Calculated properties

compound & symmetry & functional & result \\
\hline
Y-Rh-Cu compound YRhCu$_{2}$ & I4/mmm & r2SCAN meta-GGA & bare Drude plasma energy 4.07 eV; lowest bare plasma energy over all polarisations 4.00 eV; position of the lowest plasmon resonance 12.69 eV; solar absorptance at zero transmittance 48 %; visible light transmission (VLT) through a 10 nm film 22 %; bandwidth of hyperbolic dispersion 0.00 eV \\
hafnium tantalum telluride HfTaTe$_{4}$ & C2/m & r2SCAN+rVV10 & bare Drude plasma energy 3.59 eV; lowest bare plasma energy over all polarisations 1.36 eV; position of the lowest plasmon resonance 18.01 eV; solar absorptance at zero transmittance 57 %; visible light transmission (VLT) through a 10 nm film 55 %; bandwidth of hyperbolic dispersion 0.29 eV \\
Sc-Rh-Pd compound Sc$_{3}$RhPd$_{2}$ & P4/mmm & r2SCAN meta-GGA & bare Drude plasma energy 5.86 eV; lowest bare plasma energy over all polarisations 5.59 eV; position of the lowest plasmon resonance 11.03 eV; plasmonic FOM (−Re ε/Im ε) at 633 nm 0.52; solar absorptance at zero transmittance 39 %; visible light transmission (VLT) through a 10 nm film 50 % \\
praseodymium osmium antimonide PrOs$_{4}$Sb$_{12}$ & Im$\bar{3}$ & r2SCAN meta-GGA & bare Drude plasma energy 1.89 eV; position of the lowest plasmon resonance 16.51 eV; solar absorptance at zero transmittance 53 %; visible light transmission (VLT) through a 10 nm film 22 %; average interband contribution to Im(ε) in the 800–2500 nm range 9.4 \\